First-principles data

Calculations on tetragonal Au₂BaSe₂ [No. 141] with HSE yield a computed minimum direct band gap of 2.36 eV, a mass density of 7.54 g/cm^3 and an E_hull (compound itself excluded from the hull) of -46 meV atom⁻¹. With HSE, we obtain for trigonal NdK₃Sb₂O₆ [No. 147] (remark: 4f levels left out) a computed minimum direct band gap of 4.37 eV. With HSE, we obtain for CuC4N2H4Cl2 [C2/m] a computed minimum direct band gap of 3.36 eV. With HSE, we obtain for Ba2TeF2 [I4/mmm] a computed minimum direct band gap of 3.20 eV. With HSE, we obtain for chalcopyrite AISe a computed minimum direct band gap of 0.92 eV. In the lab, it shows a band gap of 1.25 eV (chalcopyrite). With HSE, we obtain for rhombohedral ordered Cs₀.₅Na₀.₅GaH₄ [No. 148] a computed minimum direct band gap of 6.44 eV. With HSE, we obtain for monoclinic ordered BeSnAs₁.₅P₀.₅ [No. 5] a computed minimum direct band gap of 1.51 eV. Calculations on orthorhombic ordered Mg₀.₅Cd₀.₅Se [No. 33] with r²SCAN yield a computed minimum direct band gap of 2.20 eV.